First-principles data

According to vdW-DF-cx, the (101) surface of Ba<sub>5</sub>Sr<sub>4</sub>Mg (#123) (12.9 Å thick film) (remark: doubtful) has a work function Φ of 0.61 eV.
According to LDA, a neutral Ir monovacancy in Hf<sub>5</sub>IrNi<sub>2</sub> (#69) (calculated in a cell of 32 atoms) has a N(E) within ~0.4 eV of E<sub>F</sub> of 1.059 states/eV per atom.
At the TPSS level, a P atom occupying a Te lattice site (next to 6 Sn) in PbSnSeTe (#166) (1 in every 8 substituted) shows a calculated energy gap between occupied and unoccupied states of 0.000 eV.
At the r2SCAN+SOC level, Mg<sub>3</sub>Sc<sub>4</sub>Hf (#123) shows a N(E) within ~0.2 eV of E<sub>F</sub> of 0.936 states/eV per atom.
At the r²SCAN level, a (11-20) film of Pt2NiAg (about 8 Å thick, with Au for the outermost Ag) shows a total magnetic moment per atom of 0.43 μ_B/atom.
At the GGA-PBEsol level, a neutral Pt vacancy (site 2 of 5) in Pt7Ag5 (Pmm2) (36-atom cell) shows a N(E) within ~0.4 eV of E<sub>F</sub> of 0.730 states/eV per atom.
According to r2SCAN+rVV10, the (010) surface of FePt<sub>3</sub>Ni<sub>4</sub> (#71) (3.7 Å thick film) has a work function Φ of 5.18 eV.
According to GGA-PBEsol, the (10-10) surface of Fe3Al2Ge (P63/mmc) (4.2 Å film) has a N(E) within ~0.2 eV of E<sub>F</sub> of 1.083 states/eV per atom, a spin polarization near the Fermi level of -53.87 % and a maximum site-projected spin moment of 2.493 μ_B.
At the vdW-DF2 level, a Sb atom occupying a Zr lattice site (site 2 of 2) in Mg<sub>2</sub>Zr<sub>3</sub>O<sub>8</sub> (#12) (1 in every 6 substituted) (remark: doubtful) shows a total magnetic moment per cell of 0.457 μ_B and a maximum site-projected spin moment of 0.114 μ_B.
According to r²SCAN, the (110) surface of W<sub>4</sub>Cr<sub>5</sub> (#139) (12.6 Å thick film) has a work function Φ of 4.92 eV.
According to GGA-PBEsol, Mg2Zn3SSe4 (Imm2) has a formation enthalpy of -0.91 eV atom⁻¹.
At the HISS level, a neutral Sc vacancy in ScNi4Au (F-43m) (24-atom cell) shows a N(E) within ~0.4 eV of E<sub>F</sub> of 0.559 states/eV per atom.